DFT results

free-standing (100) slab of polar orthorhombic (Pca21) ZrO2 with 6 cation layers, polar axis c, 1×2 cell, bare, doped with 2 Ga for Zr and 1 O vacancy per 51 Å² cell, dopants in the outermost cation layer by r2SCAN+rVV10 (remark: not checked against measurements; the doped film is only metastable) -> Ga solution energy with β-Ga2O3 as the Ga source and monoclinic ZrO2 as the sink -0.080 eV per Ga, change in vacuum-level discontinuity on dopant incorporation (surface near the dopants minus remote surface) 0.38 eV
free-standing α-Al2O3(0001) thin film (corundum, R-3c, 7 cation layers), indexed on a 4.8 × 4.8 × 13.0 Å cell, 2×2 cell, bare, doped with 1 Ga for Al per 78 Å² cell, dopants in the second cation layer by PBEsol on r2SCAN+rVV10 geometries (remark: not checked against measurements) -> solution energy (taking up β-Ga2O3 and giving off corundum) 0.230 eV per Ga, change in vacuum-level discontinuity on dopant incorporation (surface near the dopants minus remote surface) -0.01 eV